First-principles data

Crystal; Symmetry; Method; Result
MgAl3SiAs5; C2221, #20; r²SCAN; computed electronic band gap 1.7 eV
Y4CN; Imma, #74; r²SCAN; K0 79 GPa